Computed values

formula & symmetry & system & theory & remark & result \\
\hline
(10-11) rhombohedral Rh$_4$Ru surface & R-3m & 9.2-Å-thick slab & OFR2 & doubtful: it includes the strain energy of another functional's geometry & surface energy 2.78 J/m² \\
Pt2CuAl & P4/mmm & Rh substituting for Cu, 1 in 8 & HSE06 hybrid DFT & - & density of states within about 0.4 eV of the Fermi level 0.241 states/eV per atom \\
orthorhombic AuBiRb$_2$ & Cmcm & - & LC-ωPBE & - & calculated widest gap near the Fermi level 5.892 eV; calculated gap between filled and empty levels 5.892 eV \\
hexagonal CuGaMg$_3$PdY$_3$ & P-6 & Cd$_\text{Cu}$ defect, Cd doping level: 16.7% & vdW-DF-cx & - & density of states within about 0.4 eV of the Fermi level 0.728 states/eV per atom \\
(100) tetragonal Ag$_2$CuSe$_4$Sn surface & I-4 & 14.7-Å-thick slab & HSE06 hybrid DFT & - & work function 5.43 eV \\
(010) orthorhombic ordered In$_{0.75}$Ga$_{0.25}$P$_{0.75}$Sb$_{0.25}$ surface & Amm2 & 20.9-Å-thick slab & mBEEF & - & electron affinity 4.39 eV \\
(110) tetragonal Cu$_4$NiPt$_5$ surface & P4/mmm & 7.7-Å-thick slab & HSE06 hybrid DFT & - & density of states within about 0.2 eV of the Fermi level 0.300 states/eV per atom; spin polarisation near the Fermi level 5.08 %; largest spin moment on one atom 1.430 μB \\
(100) tetragonal BaCo$_2$Ge$_2$ surface & I4/mmm & 4.0-Å-thick slab & PBEsol+SOC & doubtful & surface energy 1.32 J/m² \\